With DFT-LDA, we obtain for TiMoCo<sub>6</sub> in No. 123 (in the unit cell of TiMoRu<sub>6</sub>) a density of electronic states g(E) within roughly 0.2 eV on either side of the Fermi level of 1.217 states/eV per atom, a spin polarisation near the Fermi level of -69.35 % and a highest spin moment of any atom of 0.941 μB.
Calculations on antiperovskite Co<sub>3</sub>CuN with r2SCAN meta-GGA yield a unit-cell parameter a of 3.724 Å, a density ρ of 8.180 g/cm^3 and an average distance from each atom to its closest neighbor of 2.016 Å.
With r²SCAN+D3(BJ), we obtain for La<sub>2</sub>In<sub>2</sub>O<sub>2</sub>Se<sub>3</sub>S in No. 26 an atomic volume of 21.2 Å³/atom.
With PET-OMat-S+D3(BJ) (machine-learned potential), we obtain for In<sub>2</sub>Se<sub>2</sub>BrI in No. 8 an atomic volume of 32.3 Å³/atom.